Simulation summary

oxygen vacancy (V_O) close to the interface between amorphous ZrO2 and amorphous SiO2, 1.4 Å from interface 2 in a-SiO2, coordinated by 2 Si and 1 Zr, EF at the a-ZrO2 VBM, chemical potential referenced to O2 molecules
functional: HISS
remark: one site in one model; not converged with the cell's size; not checked against measurements
formation energy of the -1 charge state: 11.82 eV

a-In–Ga–Zn–O with cation ratio In:Ga:Zn = 1:2:1, O atom (bonded to 3 Ga; 2.92 Å from the defect) at an O vacancy (charge +2; the missing O was bonded to 1 In and 3 Ga; nearest metals In at 2.0 Å, Ga at 2.3 Å, Ga at 2.3 Å, Ga at 2.6 Å and Ga at 3.4 Å)
functional: r²SCAN
remark: such values missed their lab check; a learned potential made the glass; includes a lasting rearrangement of the glass
NQCC C_Q for ¹⁷O: 5.86 MHz
EFG asymmetry parameter η: 0.23

a-In–Ga–Zn–O with cation ratio In:Ga:Zn = 4:1:1, O atom (bonded to 2 In and 1 Ga; 2.76 Å from the defect) at an O vacancy holding two H (charge +2; as one H on metal and a hydroxyl; the missing O was bonded to 4 In; nearest metals In at 2.1 Å, In at 2.3 Å, In at 2.5 Å, In at 2.6 Å and Ga at 3.3 Å)
functional: r²SCAN
remark: not checked against measurements; a learned potential made the glass; without the cell's charged background, about 0.2 eV higher per unit of positive charge; with the core hole its sign may differ
ΔEB(O 1s, initial state) with respect to the pristine-film O average: 0.31 eV
ΔEB(O 1s, initial state) with respect to the same site in the defect-free cell: 0.08 eV

the gas-phase ligand exchange AlH(CH3)Cl + BH3 → AlH2Cl + BH2CH3
functional: ωB97X-D3(BJ)
interatomic distance R(Al-H) of the newly created bond in the first product: 1.57 Å
Al-H Mayer BO (bond formed, product 1): 0.95
Hirshfeld atomic charge of aluminum in product 1: 0.52 e
B-C distance (new bond, second product): 1.56 Å
MBO(B–C) for the new bond in the second product: 1.16
q_Hirshfeld(B) in product 2: 0.18 e